Calculated properties

SCAN+rVV10 run on orthorhombic Au4Ag3Bi (No. 51), neutral Au(Ag) (site 3 of 3), 32-atom host supercell, chemical potentials taken from the elemental phases (remark: doubtful: it includes the strain energy of another functional's geometry) finished: defect formation enthalpy ΔHf = -0.08 eV
r2SCAN meta-GGA run on tetragonal CaSn2Sb (No. 123), neutral Sb(Sn), 32-atom host supercell, chemical potentials taken from the elemental phases finished: defect formation enthalpy ΔHf = -0.06 eV
r2SCAN meta-GGA run on tetragonal MnCoZn2 (No. 99), neutral V(Co), 32-atom host supercell, chemical potentials taken from the elemental phases finished: defect formation enthalpy ΔHf = 0.96 eV
PET-OMat-S (machine-learned potential) run on trigonal WMo3SSe7 (No. 156), neutral Se(i), 36-atom host supercell, chemical potentials taken from the elemental phases (remark: doubtful: it includes the strain energy of another functional's geometry) finished: defect formation enthalpy ΔHf = 2.40 eV